Relaxed structures from a DFT study of these cases, among others:
- the reaction Al(NMe2)2* + F* + HNMe2(g) → Al(NMe2)3* + HF(g) at a top Al atom (originally bonded to 6 F) on α-AlF3(01-12) at its sixfold site
- the reaction Al(NMe2)3* → Al vacancy + Al(NMe2)3(g) at a top Al atom (originally bonded to 6 F) on α-AlF3(01-12) at its sixfold site
- the reaction Al* + 3 F* → Al vacancy + AlF3(g) at a top Al atom (originally bonded to 6 F) on α-AlF3(01-12) at its sixfold site
- the reaction Al* + 3 F* + 3 HNMe2(g) → Al vacancy + Al(NMe2)3(g) + 3 HF(g) at a top Al atom (originally bonded to 6 F) on α-AlF3(01-12) at its sixfold site
- the vacancy left by removing a top Al atom (originally bonded to 6 F) and 3 F on α-AlF3(01-12) at its sixfold site
- the etch reaction AlF3(s) + 3 HNMe2(g) → Al(NMe2)3(g) + 3 HF(g) of bulk AlF3 (R-3c)
- gaseous Al(NMe2)3
- the reaction Al(NMe2)2* + F* + Ga(NMe2)3(g) → Al(NMe2)3* + GaF(NMe2)2(g) at a top Al atom (originally bonded to 6 F) on α-AlF3(01-12) at its sixfold site

They can include metastable forms and reference structures, such as a clean host or a free molecule. Learned potentials proposed many of the starting structures, and made any amorphous part.

A slab (Al48C6F141H18N3), relaxed in r2SCAN+rVV10 with the first 56 atoms held:
216
Lattice="13.872 0 0 0.5614 13.8607 0 0 0 30" pbc="T T F"
F 6.68 0.451 6
F 13.616 0.451 6.001
F 3.353 3.916 6
F 10.285 3.914 6.001
F 6.958 7.379 6.001
F 13.898 7.383 6
F 3.633 10.847 6
F 10.57 10.849 6
F 1.965 0.369 7.363
F 8.901 0.369 7.363
F 3.991 1.794 7.396
F 10.927 1.794 7.397
F 5.574 3.834 7.363
F 12.509 3.834 7.362
F 0.663 5.26 7.395
F 7.6 5.259 7.396
F 2.246 7.3 7.363
F 9.181 7.299 7.362
F 4.272 8.725 7.396
F 11.207 8.725 7.395
F 5.854 10.765 7.363
F 12.791 10.765 7.363
F 0.944 12.19 7.396
F 7.88 12.19 7.396
Al 0.153 0.141 7.579
Al 7.089 0.141 7.579
Al 3.762 3.606 7.579
Al 10.697 3.606 7.58
Al 0.434 7.072 7.579
Al 7.37 7.071 7.579
Al 4.042 10.536 7.579
Al 10.978 10.537 7.579
Al 3.605 0.18 7.966
Al 10.541 0.18 7.967
Al 0.277 3.646 7.966
Al 7.214 3.645 7.967
Al 3.886 7.111 7.966
Al 10.822 7.111 7.965
Al 0.559 10.576 7.966
Al 7.494 10.576 7.966
F 6.93 1.913 8.076
F 13.866 1.913 8.076
F 2.002 3.298 8.083
F 8.938 3.297 8.086
F 3.603 5.378 8.076
F 10.539 5.378 8.075
F 5.611 6.763 8.085
F 12.546 6.763 8.082
F 7.211 8.843 8.075
F 14.147 8.843 8.077
F 2.283 10.227 8.084
F 9.219 10.228 8.083
F 3.883 12.308 8.076
F 10.819 12.308 8.077
F 5.891 13.693 8.084
F 12.827 13.693 8.084
F 4.14 3.344 9.419
F 11.06 3.374 9.45
F 0.816 6.793 9.415
F 7.751 6.817 9.428
F 11.341 10.247 9.445
F 4.436 10.263 9.409
F 1.115 13.724 9.42
F 8.021 13.739 9.414
F 3.268 0.612 9.61
F 10.235 0.576 9.622
F 6.912 4.092 9.613
F 13.836 4.068 9.612
F 3.572 7.543 9.614
F 10.52 7.501 9.635
F 7.195 11.012 9.61
F 14.102 11.008 9.604
F 5.438 0.604 10.831
F 12.414 0.588 10.819
F 2.127 4.067 10.85
F 0.956 8.936 10.842
F 2.419 10.987 10.828
F 11.493 12.373 10.833
F 0.679 2.001 10.902
F 7.59 2.039 10.864
F 9.069 4.079 10.941
F 4.268 5.496 10.881
F 12.669 7.508 10.887
F 5.736 7.551 10.886
F 7.883 8.964 10.869
F 4.548 12.422 10.87
F 11.197 5.466 11.01
F 9.364 10.996 10.955
Al 0.254 0.264 11.133
Al 7.208 0.297 11.129
Al 3.873 3.753 11.131
Al 0.553 7.198 11.118
Al 7.491 7.227 11.142
Al 4.166 10.681 11.108
Al 10.813 3.703 11.205
Al 11.123 10.679 11.184
Al 3.739 0.296 11.337
Al 0.416 3.735 11.337
Al 4.026 7.221 11.346
Al 0.709 10.668 11.305
Al 7.634 10.7 11.335
Al 10.697 0.238 11.402
Al 7.345 3.762 11.35
Al 10.958 7.209 11.386
F 10.435 2.012 11.602
F 3.49 2.056 11.617
F 5.582 3.446 11.599
F 12.551 3.401 11.605
F 7.091 5.538 11.609
F 14.052 5.505 11.612
F 2.27 6.9 11.617
F 9.202 6.917 11.647
F 3.772 8.986 11.613
F 12.851 10.322 11.618
F 5.873 10.363 11.599
F 14.344 12.416 11.611
F 7.356 12.452 11.597
F 2.546 13.825 11.63
F 9.462 13.816 11.605
F 10.73 8.977 11.655
F 6.791 0.789 12.827
F 14.107 7.693 12.848
F 3.846 11.162 12.844
F 13.797 0.681 12.908
F 3.533 4.225 12.869
F 7.196 7.728 12.884
F 0.849 3.458 13.042
F 10.54 4.042 12.988
F 1.173 10.372 13.014
F 7.988 10.416 13.049
F 10.928 11.144 12.979
F 11.739 13.75 12.986
F 4.128 0.041 13.072
F 7.679 3.507 13.067
F 4.423 6.945 13.072
F 11.334 6.983 13.14
F 12.683 4.193 14.249
F 8.117 12.611 14.333
F 2.14 0.664 14.44
F 8.923 0.871 14.437
F 5.663 4.207 14.363
F 0.985 5.621 14.351
F 7.837 5.681 14.363
F 2.411 7.61 14.391
F 4.595 9.096 14.356
F 6.026 11.082 14.428
F 13.07 11.117 14.361
F 1.33 12.513 14.357
Al 0.421 0.426 14.524
Al 7.295 0.542 14.464
F 4.241 2.187 14.489
Al 3.941 3.931 14.521
Al 0.681 7.335 14.466
Al 7.596 7.404 14.533
F 11.585 9.083 14.541
Al 4.308 10.825 14.462
F 9.357 7.599 14.577
Al 10.934 3.871 14.694
Al 11.304 10.804 14.659
Al 0.491 3.882 14.84
Al 0.928 10.785 14.79
Al 7.799 10.878 14.838
Al 3.912 0.418 14.909
Al 7.434 3.924 14.886
Al 4.176 7.361 14.895
Al 11.141 7.322 14.978
F 0.548 9.021 15.046
F 9.574 10.553 14.959
F 5.68 0.114 15.101
F 0.209 2.072 15.068
F 6.975 2.179 15.121
F 2.316 3.594 15.104
F 9.196 3.669 15.08
F 12.968 7.028 15.132
F 5.963 7.086 15.132
F 7.468 9.061 15.122
F 2.688 10.442 15.061
F 4.129 12.452 15.098
F 3.815 5.582 15.157
F 10.839 5.555 15.228
H 10.969 13.597 15.34
F 11.366 2.49 15.507
F 13.613 13.733 15.671
H 9.627 12.788 16.189
C 10.686 13.034 16.228
N 11.482 11.76 16.335
F 0.192 4.321 16.423
F 3.561 0.711 16.519
F 7.098 4.413 16.453
F 3.838 7.863 16.458
F 7.606 11.275 16.458
F 10.967 7.767 16.588
N 0.67 11.227 16.706
H 2.225 12.722 16.783
Al 13.144 12.518 16.914
H 13.35 9.495 17.142
H 10.847 13.656 17.115
C 1.884 11.845 17.334
H 9.816 10.927 17.378
H 2.7 11.121 17.365
H 12.277 1.436 17.451
H 1.202 9.321 17.503
H 11.284 9.95 17.486
C 14.228 10.013 17.522
C 10.901 10.97 17.478
H 11.134 11.466 18.425
H 1.661 12.159 18.354
N 13.123 13.433 18.428
C 12.39 1.022 18.453
H 14.051 10.288 18.564
H 13.251 1.515 18.923
H 11.496 1.303 19.027
H 13.329 11.816 19.777
C 13.227 12.904 19.772
H 14.095 13.32 20.304
H 12.338 13.148 20.372

A slab (Al48C6F141H18N3), relaxed in r2SCAN+rVV10 with the first 56 atoms held:
216
Lattice="13.872 0 0 0.5614 13.8607 0 0 0 30" pbc="T T F"
F 6.68 0.451 6
F 13.616 0.451 6.001
F 3.353 3.916 6
F 10.285 3.914 6.001
F 6.958 7.379 6.001
F 13.898 7.383 6
F 3.633 10.847 6
F 10.57 10.849 6
F 1.965 0.369 7.363
F 8.901 0.369 7.363
F 3.991 1.794 7.396
F 10.927 1.794 7.397
F 5.574 3.834 7.363
F 12.509 3.834 7.362
F 0.663 5.26 7.395
F 7.6 5.259 7.396
F 2.246 7.3 7.363
F 9.181 7.299 7.362
F 4.272 8.725 7.396
F 11.207 8.725 7.395
F 5.854 10.765 7.363
F 12.791 10.765 7.363
F 0.944 12.19 7.396
F 7.88 12.19 7.396
Al 0.153 0.141 7.579
Al 7.089 0.141 7.579
Al 3.762 3.606 7.579
Al 10.697 3.606 7.58
Al 0.434 7.072 7.579
Al 7.37 7.071 7.579
Al 4.042 10.536 7.579
Al 10.978 10.537 7.579
Al 3.605 0.18 7.966
Al 10.541 0.18 7.967
Al 0.277 3.646 7.966
Al 7.214 3.645 7.967
Al 3.886 7.111 7.966
Al 10.822 7.111 7.965
Al 0.559 10.576 7.966
Al 7.494 10.576 7.966
F 6.93 1.913 8.076
F 13.866 1.913 8.076
F 2.002 3.298 8.083
F 8.938 3.297 8.086
F 3.603 5.378 8.076
F 10.539 5.378 8.075
F 5.611 6.763 8.085
F 12.546 6.763 8.082
F 7.211 8.843 8.075
F 14.147 8.843 8.077
F 2.283 10.227 8.084
F 9.219 10.228 8.083
F 3.883 12.308 8.076
F 10.819 12.308 8.077
F 5.891 13.693 8.084
F 12.827 13.693 8.084
F 4.142 3.344 9.419
F 0.815 6.795 9.416
F 7.75 6.818 9.429
F 11.341 10.246 9.444
F 4.435 10.263 9.41
F 1.117 13.722 9.416
F 8.021 13.739 9.415
F 11.06 3.375 9.451
F 3.268 0.613 9.61
F 10.233 0.574 9.622
F 6.913 4.091 9.614
F 13.836 4.071 9.611
F 3.571 7.544 9.615
F 10.52 7.499 9.635
F 7.193 11.012 9.611
F 14.102 11.006 9.604
F 5.439 0.604 10.83
F 12.414 0.586 10.812
F 2.129 4.069 10.848
F 0.955 8.936 10.845
F 2.418 10.987 10.831
F 11.493 12.372 10.832
F 0.681 2.003 10.893
F 7.592 2.039 10.866
F 9.071 4.079 10.946
F 4.269 5.497 10.882
F 12.668 7.51 10.89
F 5.736 7.551 10.888
F 7.881 8.965 10.871
F 4.547 12.423 10.869
F 11.198 5.466 11.018
F 9.362 10.997 10.955
Al 0.254 0.266 11.127
Al 7.207 0.297 11.13
Al 3.874 3.753 11.131
Al 0.552 7.199 11.122
Al 7.491 7.227 11.143
Al 4.165 10.681 11.109
Al 10.816 3.701 11.209
Al 11.121 10.679 11.181
Al 3.739 0.297 11.336
Al 0.418 3.736 11.336
Al 4.025 7.222 11.347
Al 0.707 10.668 11.308
Al 7.632 10.7 11.336
Al 10.697 0.237 11.401
Al 7.346 3.762 11.352
Al 10.958 7.209 11.388
F 10.437 2.009 11.6
F 3.49 2.057 11.617
F 5.583 3.445 11.6
F 12.554 3.4 11.605
F 7.091 5.538 11.61
F 14.052 5.507 11.613
F 2.271 6.901 11.619
F 9.201 6.918 11.647
F 3.771 8.987 11.614
F 12.848 10.323 11.619
F 5.871 10.364 11.601
F 14.344 12.417 11.61
F 7.355 12.453 11.598
F 2.546 13.826 11.627
F 9.461 13.815 11.607
F 10.728 8.978 11.654
F 6.789 0.789 12.829
F 3.844 11.163 12.845
F 13.793 0.693 12.894
F 3.534 4.225 12.87
F 7.197 7.728 12.886
F 14.107 7.697 12.854
F 0.854 3.463 13.041
F 10.545 4.028 12.995
F 1.165 10.366 13.019
F 10.923 11.144 12.977
F 11.741 13.748 12.984
F 4.133 0.041 13.069
F 7.68 3.506 13.069
F 4.423 6.946 13.073
F 11.334 6.991 13.14
F 7.985 10.418 13.051
F 12.686 4.185 14.252
F 1.337 12.514 14.335
F 8.108 12.612 14.339
F 2.141 0.667 14.42
F 8.921 0.864 14.436
F 5.663 4.207 14.37
F 0.982 5.627 14.362
F 7.837 5.679 14.369
F 2.41 7.616 14.388
F 4.592 9.098 14.356
F 6.022 11.081 14.436
F 13.064 11.116 14.364
Al 0.421 0.427 14.505
Al 7.292 0.542 14.466
F 4.241 2.188 14.49
Al 3.941 3.934 14.522
Al 0.68 7.343 14.474
Al 7.595 7.404 14.536
Al 4.303 10.827 14.463
F 9.355 7.598 14.582
F 11.574 9.089 14.568
Al 10.938 3.859 14.705
Al 11.299 10.816 14.657
Al 0.493 3.882 14.844
Al 0.925 10.792 14.794
Al 7.794 10.877 14.842
Al 3.907 0.422 14.904
Al 7.437 3.923 14.891
Al 4.174 7.363 14.893
Al 11.139 7.315 14.98
F 9.571 10.563 14.962
F 5.675 0.119 15.108
F 0.219 2.071 15.063
F 6.978 2.178 15.125
F 2.319 3.598 15.108
F 9.197 3.661 15.083
F 12.963 7.033 15.131
F 5.962 7.089 15.133
F 0.55 9.025 15.073
F 7.469 9.062 15.125
F 2.685 10.447 15.067
F 4.127 12.455 15.095
F 10.838 5.548 15.219
F 3.814 5.585 15.157
H 10.906 13.616 15.423
F 11.373 2.495 15.542
F 13.601 13.732 15.624
H 9.578 12.746 16.234
N 11.463 11.762 16.35
C 10.63 13.018 16.291
F 0.196 4.315 16.429
F 3.536 0.711 16.512
F 7.104 4.409 16.459
F 3.837 7.863 16.456
F 7.608 11.272 16.464
F 10.959 7.731 16.597
N 0.659 11.275 16.689
H 2.261 12.72 16.74
Al 13.115 12.554 16.898
H 13.308 9.576 17.169
H 11.157 9.818 17.238
H 10.771 13.624 17.19
C 1.876 11.88 17.318
C 10.91 10.863 17.43
H 2.667 11.132 17.395
H 9.823 10.953 17.453
H 1.143 9.409 17.6
C 14.176 10.107 17.554
H 0.451 0.688 17.724
H 13.022 1.733 18.287
H 1.636 12.233 18.322
H 11.301 11.136 18.411
N 13.143 13.513 18.391
C 13.521 0.771 18.462
H 13.964 10.448 18.573
H 11.06 0.724 19.399
H 0.133 0.811 19.446
H 11.428 12.832 19.432
C 12.167 13.632 19.457
H 12.653 13.599 20.441

A slab (Al48C6F141H18N3), relaxed in r2SCAN+rVV10 with the first 56 atoms held:
216
Lattice="13.872 0 0 0.5614 13.8607 0 0 0 30" pbc="T T F"
F 6.68 0.451 6
F 13.616 0.451 6.001
F 3.353 3.916 6
F 10.285 3.914 6.001
F 6.958 7.379 6.001
F 13.898 7.383 6
F 3.633 10.847 6
F 10.57 10.849 6
F 1.965 0.369 7.363
F 8.901 0.369 7.363
F 3.991 1.794 7.396
F 10.927 1.794 7.397
F 5.574 3.834 7.363
F 12.509 3.834 7.362
F 0.663 5.26 7.395
F 7.6 5.259 7.396
F 2.246 7.3 7.363
F 9.181 7.299 7.362
F 4.272 8.725 7.396
F 11.207 8.725 7.395
F 5.854 10.765 7.363
F 12.791 10.765 7.363
F 0.944 12.19 7.396
F 7.88 12.19 7.396
Al 0.153 0.141 7.579
Al 7.089 0.141 7.579
Al 3.762 3.606 7.579
Al 10.697 3.606 7.58
Al 0.434 7.072 7.579
Al 7.37 7.071 7.579
Al 4.042 10.536 7.579
Al 10.978 10.537 7.579
Al 3.605 0.18 7.966
Al 10.541 0.18 7.967
Al 0.277 3.646 7.966
Al 7.214 3.645 7.967
Al 3.886 7.111 7.966
Al 10.822 7.111 7.965
Al 0.559 10.576 7.966
Al 7.494 10.576 7.966
F 6.93 1.913 8.076
F 13.866 1.913 8.076
F 2.002 3.298 8.083
F 8.938 3.297 8.086
F 3.603 5.378 8.076
F 10.539 5.378 8.075
F 5.611 6.763 8.085
F 12.546 6.763 8.082
F 7.211 8.843 8.075
F 14.147 8.843 8.077
F 2.283 10.227 8.084
F 9.219 10.228 8.083
F 3.883 12.308 8.076
F 10.819 12.308 8.077
F 5.891 13.693 8.084
F 12.827 13.693 8.084
F 4.148 3.348 9.423
F 0.816 6.786 9.411
F 7.75 6.813 9.436
F 11.33 10.248 9.449
F 4.441 10.259 9.41
F 8.017 13.734 9.406
F 11.063 3.385 9.456
F 1.093 13.746 9.451
F 3.278 0.626 9.606
F 10.24 0.588 9.618
F 13.843 4.05 9.621
F 6.877 4.139 9.584
F 3.578 7.543 9.615
F 10.511 7.484 9.638
F 7.202 11.006 9.616
F 14.109 10.994 9.606
F 5.441 0.618 10.815
F 7.584 2.053 10.809
F 0.956 8.92 10.835
F 2.425 10.979 10.826
F 11.485 12.378 10.823
F 12.414 0.6 10.876
F 0.681 2.003 10.945
F 2.139 4.075 10.881
F 9.065 4.09 10.919
F 4.282 5.496 10.879
F 5.745 7.541 10.894
F 12.661 7.5 10.882
F 7.878 8.959 10.909
F 4.568 12.421 10.85
F 9.358 11.002 10.967
Al 7.194 0.301 11.115
Al 3.876 3.752 11.134
F 11.183 5.462 11.055
Al 0.55 7.194 11.117
Al 7.494 7.227 11.146
Al 4.166 10.687 11.111
Al 0.257 0.258 11.216
Al 10.817 3.701 11.214
Al 11.126 10.687 11.199
Al 3.738 0.292 11.332
Al 7.34 3.767 11.253
Al 4.024 7.225 11.345
Al 0.713 10.656 11.317
Al 7.632 10.71 11.346
Al 10.689 0.243 11.39
Al 0.417 3.728 11.355
Al 10.957 7.219 11.393
F 10.407 2.025 11.59
F 3.505 2.064 11.624
F 5.604 3.449 11.598
F 12.54 3.411 11.635
F 7.103 5.52 11.624
F 14.047 5.502 11.6
F 2.276 6.89 11.615
F 3.782 8.985 11.617
F 12.847 10.307 11.609
F 5.876 10.363 11.601
F 14.339 12.393 11.619
F 7.343 12.466 11.608
F 2.572 13.801 11.611
F 9.437 13.835 11.581
F 9.195 6.91 11.654
F 10.716 8.977 11.65
F 6.783 0.855 12.815
F 14.089 7.663 12.846
F 3.859 11.177 12.843
F 3.634 4.256 12.892
F 7.184 7.645 12.922
F 4.172 0.031 13.049
F 13.888 0.631 12.977
F 7.692 3.488 12.993
F 10.469 4.008 13.038
F 1.194 10.307 13.001
F 10.927 11.142 12.987
F 11.644 13.758 12.979
F 0.867 3.507 13.056
F 4.453 6.95 13.069
F 11.316 6.997 13.148
F 7.986 10.42 13.06
F 12.664 4.208 14.249
F 8.874 1.045 14.347
F 2.413 7.587 14.313
F 13.082 11.014 14.325
F 1.371 12.439 14.302
F 8.15 12.649 14.294
Al 7.296 0.537 14.443
F 2.177 0.705 14.367
F 4.303 2.227 14.39
F 0.972 5.616 14.409
F 4.611 9.116 14.356
F 6.032 11.109 14.41
Al 0.668 7.326 14.469
Al 4.306 10.861 14.472
Al 3.921 3.928 14.556
Al 7.56 7.442 14.584
F 9.305 7.539 14.555
F 11.514 9.101 14.564
Al 0.436 0.358 14.708
Al 7.483 3.835 14.666
Al 10.96 3.907 14.725
F 5.728 4.216 14.701
F 7.735 5.629 14.67
Al 11.324 10.864 14.694
Al 0.941 10.774 14.793
Al 7.809 10.918 14.841
Al 3.882 0.45 14.874
Al 0.476 3.846 14.861
Al 4.136 7.4 14.868
F 0.154 2.097 15.018
Al 11.125 7.361 14.986
F 9.568 10.599 14.978
F 5.698 0.165 15.07
F 2.324 3.579 15.135
F 3.82 5.592 15.141
F 12.936 7.049 15.135
F 0.6 8.982 15.052
F 2.715 10.432 15.07
F 4.146 12.488 15.119
H 10.914 13.571 15.086
F 7.003 2.248 15.239
F 9.119 3.73 15.21
F 10.805 5.577 15.231
F 5.933 7.126 15.178
F 7.47 9.089 15.151
F 13.196 13.636 15.153
F 11.285 2.572 15.63
C 10.711 13.148 16.065
H 9.651 12.908 16.165
N 11.518 11.902 16.302
F 14.044 4.303 16.437
F 3.778 7.851 16.439
F 7.563 11.349 16.439
F 1.212 13.824 16.403
F 3.677 0.873 16.474
F 10.863 7.764 16.591
N 0.606 11.17 16.68
Al 13.338 12.767 16.741
H 10.392 0.038 16.825
H 12.956 9.657 16.821
H 2.472 12.177 17.016
H 9.799 11.163 17.332
H 12.682 1.627 17.406
C 13.812 10.032 17.375
H 0.644 9.207 17.499
C 10.874 11.258 17.492
C 1.846 11.426 17.483
H 2.405 10.494 17.596
H 11.272 10.267 17.688
N 13.061 13.581 18.31
C 12.693 1.161 18.392
H 13.48 10.331 18.371
H 11.028 11.895 18.364
H 1.573 11.791 18.476
H 13.647 1.424 18.873
H 11.888 1.628 18.979
H 12.892 11.916 19.599
C 13.017 13.001 19.63
H 13.937 13.206 20.203
H 12.182 13.404 20.225
